First-principles data

formula & symmetry & system & theory & remark & result \\
\hline
cubic ZnS (F-43m) with Al at 6.25% of the Zn positions and a dopant density of 1.6 × 10²¹ /cm³ & - & non-SOC calculation, ordered array of neutral impurities, host at its undoped r2SCAN lattice constants & r²SCAN & the same calculation in HSE06 missed its lab check; the Fermi level is uncertain; the sampled k-points may miss some valleys & Fermi level relative to the valence band maximum 3.900 eV; upward shift of the absorption onset energy 1.341 eV \\
cubic Sc$_{2}$O$_{3}$ & Ia$\bar{3}$, No. 206 & Zr$_\text{Sc}$–N$_\text{O}$ complex, charge -2, C1 symmetry, atom: the defect's N, with 3 Sc and 1 Zr as neighbours & r²SCAN & - & single-atom spring constant k$_{max}$ along the stiffest direction with all other atoms clamped 20.5 eV/Å²; intermediate principal value of the onsite force-constant tensor Φ$_{ii}$ (all other atoms clamped) 16.7 eV/Å²; minimum principal value of the onsite force-constant tensor Φ$_{ii}$ (all other atoms clamped) 11.8 eV/Å² \\
substitutional Pt on the Ni site in amorphous Ni$_{50}$Ta$_{50}$ & - & unweighted average over sites & r²SCAN & a learned potential made the glass & net atomic charge of Pt from Bader analysis -1.54 e; Bader volume of Pt 19.5 Å^3; on-site magnetic moment of Pt 0 Bohr magnetons; NN distance around Pt 2.48 Å \\
reaction Al(CH3CH(CH2)CH3)2(iPr-amd)* → Al(CH3CH(CH2)CH3)2* + iPr-amd* on Al-terminated NiAl(100) & - & iPr-amd: N,N'-diisopropylacetamidinate & harmonic transition-state theory on r²SCAN+rVV10//rev-vdW-DF2 & the same calculation in rev-vdW-DF2 missed its lab check on barriers & log10 k$_{fwd}$ (s⁻¹) at 200 °C 10.3; log10 k$_{fwd}$ (s⁻¹) at 300 °C 10.9; log10 k$_{fwd}$ (s⁻¹) at 400 °C 11.3; log₁₀(k_−1/s⁻¹), reverse step, per site with θ = 1 for each reacting adsorbate, T = 300 °C -0.2; log10 γ at 300 °C, γ = reaction probability per gas-surface collision 0.0 \\